With r2SCAN0, we obtain for InAlGa2As2P2 [Pm] (remark: doubtful: it includes the strain energy of another functional's geometry) a mixing energy relative to InGa3As2P2 and InAl3As2P2 in the Pmm2 structure of -0.263 meV atom⁻¹.